{"compound": "Ru3Pt2Ni", "space_group": "P4/mmm", "system": "biaxially strained by +1.5% in the (100) plane", "method": "r2SCAN meta-GGA", "calculated band gap [eV]": 0.00}